DFT results

compound	symmetry	system	method	ΔE_f [eV]
monoclinic Sb4Te2Se	C2/m	neutral Te vacancy (site 1 of 2), relative to the pure elements, supercell of 42 atoms	PET-OMAD-S+D3(BJ) (machine-learned potential)	1.57